Computed values

We ran r2SCAN on Re5MnB2 (space group No. 38) (spin polarisation off) and found that its formation energy per atom is -0.15 eV per atom. We ran r2SCAN on Ba9In4 (space group No. 87) and found that its formation energy per atom is -0.40 eV per atom. When Mg2(OH)3Cl (space group No. 31) is calculated with r²SCAN+rVV10, the formation energy per atom is -1.97 eV per atom. Experimentally, (Mg(OH)2)3MgCl2 (phase not stated) has a formation enthalpy of -3462.2 kJ/mol (298 K). We ran r²SCAN+rVV10 on CsMgFeS3 (space group No. 40) and found that its formation energy per atom is -1.12 eV per atom. When TiSbI3Br4 (space group No. 186) is calculated with r²SCAN+D4, the formation energy per atom is -0.90 eV per atom. When Nb5SiB2 T2 phase is calculated with PBE, the formation energy per atom is -0.67 eV per atom. When BaCrO2 (space group No. 123) is calculated with r2SCAN, the formation energy per atom is -2.40 eV per atom. When HgSb (space group No. 61) is calculated with r2SCAN, the formation energy per atom is 0.03 eV per atom. We ran r2SCAN on CaYAlO4 (space group No. 129) and found that its formation energy per atom is -3.51 eV per atom. We ran r2SCAN on Ni2P (space group P-62m) and found that its formation energy per atom is -0.49 eV per atom. Experimentally, it has a formation enthalpy of -184.9 kJ/mol, or -0.6388 eV/atom (hexagonal, 298 K). When AgCuO2 (space group No. 14) (spin polarisation off) is calculated with r²SCAN+rVV10, the formation energy per atom is -0.53 eV per atom. We ran r2SCAN on CsNb3S6 (space group No. 193) and found that its formation energy per atom is -1.42 eV per atom. When NiAs-type TiTe (space group P63/mmc) is calculated with PBE, the formation energy per atom is -0.61 eV per atom. We ran r2SCAN on BaF2 (space group No. 189) and found that its formation energy per atom is -4.16 eV per atom. Experiment gives BaF2 (fluorite type, Fm-3m) a formation enthalpy of -287 kcal/mol, or -4.149 eV/atom (298 K). We ran r2SCAN on MgAl2GeO6 (space group No. 146) and found that its formation energy per atom is -2.79 eV per atom. When KMgBe3F9 (space group R3) is calculated with r2SCAN, the formation energy per atom is -3.54 eV per atom. When NdZn (space group Pm-3m) is calculated with r2SCAN, the formation energy per atom is -0.34 eV per atom. When Sr3CdCl8 (space group No. 166) is calculated with vdW-DF3-opt2, the formation energy per atom is -2.31 eV per atom. We ran PBE on HfIr3B2 (space group No. 191) and found that its formation energy per atom is -0.54 eV per atom. We ran r2SCAN on Cs2CrH5 (space group No. 123) and found that its formation energy per atom is -0.23 eV per atom. We ran r2SCAN on Tl3Fe4F13 (space group No. 139) and found that its formation energy per atom is -2.30 eV per atom. We ran r2SCAN on SrIr2Sn2 (space group No. 129) and found that its formation energy per atom is -0.52 eV per atom. We ran r²SCAN+rVV10 on CuW3Te2I3 (space group P-1) (no spin) and found that its formation energy per atom is -0.05 eV per atom. When Bi2Be2O5 (space group C2/c) is calculated with HSE06, the formation energy per atom is -1.78 eV per atom. When Na2Hg(OH)2 (space group I4/mmm) is calculated with r²SCAN+rVV10, the formation energy per atom is -1.19 eV per atom. When FeSO4 (space group Pnma) is calculated with r²SCAN+U+rVV10, the formation energy per atom is -1.63 eV per atom. When FeSO4 (orthorhombic) is measured, the formation enthalpy is -928 kJ/mol, or -1.6 eV/atom. We ran r²SCAN+rVV10 on chernovite (YAsO4) and found that its formation energy per atom is -2.67 eV per atom. When SrPt (space group No. 225) is calculated with r2SCAN, the formation energy per atom is -0.69 eV per atom. When Mg2SiSe4 (space group I-42m) is calculated with HSEsol, the formation energy per atom is -1.01 eV per atom. We ran r2SCAN on YMn2GeSi (space group No. 107) and found that its formation energy per atom is -0.60 eV per atom. When Ca(ClO4)2 (space group No. 70) is calculated with r²SCAN+rVV10, the formation energy per atom is -0.71 eV per atom. Experiment gives Ca(ClO4)2 (Pbca) a formation enthalpy of -725 kJ/mol. When Cs2HgPdF6 (space group No. 139) (spin polarisation off) is calculated with r2SCAN, the formation energy per atom is -2.16 eV per atom.